1. tetragonal LaRhC<sub>2</sub> (P4<sub>1</sub>): PBE formation energy -0.34 eV/atom
2. monoclinic Sc<sub>3</sub>Zr<sub>2</sub>P<sub>4</sub> (C2/m): r²SCAN+rVV10 formation energy -1.46 eV/atom